DFT results

1. clean (100) surface of TiN, bis(ethylcyclopentadienyl)ruthenium adsorbed on a full inhibitor layer of 1,3-diisopropylimidazol-2-ylidene (bound by IiPr → C9H15N2* + ½ H2; 1.7 per nm²), less one molecule per cell,, surface cell area 1.78 nm², p = 10 Pa: transition-state theory on r²SCAN+rVV10 (remark: not checked against measurements; its electronic state is in doubt; with estimated vibrations) log10 of the equilibrium fractional coverage of the molecular (non-dissociated) precursor state at 250 °C, ignoring its reactions -3.8
2. amorphous RuO2 film on Ru(0001) bearing 3.8 OH/nm² (model of the native oxide on Ru), bis(ethylcyclopentadienyl)ruthenium adsorbed on a full inhibitor layer of acetylacetone (enol) (bound by Hacac + OH* → C5H7O2* + H2O; 2.5 per nm²), less one molecule per cell,, surface cell area 1.57 nm², p = 10 Pa: transition-state theory on r²SCAN+rVV10 (remark: not checked against measurements; one patch of a glass that a learned potential made; with estimated vibrations) log10 of the equilibrium fractional coverage of the molecular (non-dissociated) precursor state at 250 °C, ignoring its reactions -2.8